Computed values

formula & space group & case & theory & result & measured \\
\hline
MgAl2SiO6 & P-3m1 & +3% biaxial strain in the (0001) plane, other dimensions held & PBEsol+D3(BJ) & reciprocal of the direction-averaged inverse hole effective mass 1.252 m0; E(ε) − E(0) 23.57 meV/atom; mean in-plane stress (negative in compression) 12.14 GPa & - \\
wurtzite CuCl & P63mc & -1.6% uniaxial strain along [1-100] & revPBE & average electron effective mass 0.29 m0 & unstrained CuCl (phase not stated): electron mass = 0.43 m_e (derived from exciton-electron collision model and exciton reduced mass 0.39, H-band luminescence shift) \\
calcite-type aluminium orthoborate & - & under biaxial strain of +1.5% in the (0001) plane & GGA-PBEsol & static k value 8.9 & - \\
dibismuth tritelluride (Bi2Te3) & - & two-dimensional structure & GGA-PBE & E_vac − E_CBM 4.25 eV & - \\